{"formula": "RaP2O6", "sg": "P-31m, no. 162", "xc": "SCAN+rVV10", "volume [Å³/atom]": 12.0}